NbRh$_3$ (Pm-3m), (111) in-plane biaxial strain of -2% | HISS | calculated band gap E$_g$: 0.00 eV
Ba$_2$Ge (Fm-3m) | r²SCAN | ΔE$_f$: -0.60 eV/atom